Computed values

- (Ga,Ta)-codoped HfO2 in the non-polar Pbcn phase, with Ga on 12.5% and Ta on 12.5% of cation sites, σ = 0, single SQS configuration, Hf24Ga4Ta4O64: r²SCAN+rVV10 effective coordination number of O 2.9, mean bond length of O 2.051 Å
- Ce-doped t-Hf0.5Zr0.5O2 (P42/nmc, 6.25% Ce on cation sites), film constrained in plane to the (111) net of the polar phase, biaxially strained by +2%, own lowest-energy orientation, alloy modeled by one Hf15Zr15Ce2O64 SQS: r²SCAN+rVV10 (remark: the tetragonal cell is distorted, and is tetragonal only on average) effective coordination number of O 3.2, mean bond length of O 2.143 Å
- Si-doped t-Hf0.5Zr0.5O2 (P42/nmc, 6.25% Si on cation sites), film constrained in plane to the (111) net of the polar phase, biaxially strained by -2%, own lowest-energy orientation, alloy modeled by one Hf15Zr15Si2O64 SQS: r²SCAN+rVV10 (remark: the tetragonal cell is distorted, and is tetragonal only on average) effective coordination number of O 3.0, mean bond length of O 2.072 Å
- zinc-blende AlN co-doped with 2.08% Zn on the cation sublattice and 2.08% O on the anion sublattice, σ = 0, single SQS configuration, Al47ZnN47O: r²SCAN+rVV10 effective coordination number of O 3.4, mean bond length of O 1.897 Å
- Ge-doped t-Hf0.5Zr0.5O2 (P42/nmc, 6.25% Ge on cation sites), film constrained in plane to the (001) net of the polar phase, biaxially strained by -3%, own lowest-energy orientation, alloy modeled by one Hf15Zr15Ge2O64 SQS: r²SCAN+rVV10 (remark: the tetragonal cell is distorted, and is tetragonal only on average) effective coordination number of O 3.0, mean bond length of O 2.082 Å
- Gd-doped antipolar orthorhombic Pbca Hf0.5Zr0.5O2 with 6.25% Gd on the cation sites and 1.56% charge-compensating O vacancies on the O sites, film constrained in plane to the (001) net of the polar phase, biaxially strained by +3%, own lowest-energy orientation, alloy modeled by one Hf15Zr15Gd2O63 SQS: r²SCAN+rVV10 effective coordination number of O 3.4, mean bond length of O 2.161 Å
- polar orthorhombic (Pca21) HfO2 with Gd on 12.5% of the cation sites and Ta on 12.5% of the cation sites, stress-free, one quasi-random Hf24Gd4Ta4O64 cell: r²SCAN+rVV10 effective coordination number of O 3.3, mean bond length of O 2.128 Å
- monoclinic P21/c Hf0.25Zr0.75O2 doped with 6.25% Ce on the cation sites, σ = 0, single SQS configuration, Zr23Hf7Ce2O64: r²SCAN+rVV10 effective coordination number of O 3.4, mean bond length of O 2.147 Å